trigonal silver aluminum molybdenum oxide (Ag$_{8}$Al$_{7}$MoO$_{16}$) [P$\bar{3}$m1]
functional: r²SCANh
E$_{form}$: -2.05 eV/atom

trigonal Sr$_{2}$CN$_{2}$F$_{2}$ [P$\bar{3}$m1]
functional: r²SCAN+rVV10
E$_{form}$: -2.41 eV/atom

orthorhombic BaCl$_{2}$
functional: r2SCAN
E$_{form}$: -2.95 eV/atom
experimental value: formation enthalpy = -858.6 kJ/mol (α, 298.15 K, solution calorimetry)

B2 ZnAu [Pm$\bar{3}$m]
functional: r2SCAN
E$_{form}$: -0.22 eV/atom
experimental value: formation enthalpy = -46.1 kJ/mol, or -0.239 eV/atom (298 K)

Ta3S4 [P63/m]
functional: r²SCAN+rVV10
E$_{form}$: -1.16 eV/atom

hexagonal barium gallium oxide (BaGa$_{12}$O$_{19}$) [P6$_{3}$/mmc]
functional: r2SCAN
E$_{form}$: -2.17 eV/atom

orthorhombic intermetallic YRuSn$_{2}$ [Cmcm]
functional: r2SCAN
E$_{form}$: -0.56 eV/atom

1T-TaTe$_{2}$ [P$\bar{3}$m1]
functional: r²SCAN+rVV10
E$_{form}$: -0.38 eV/atom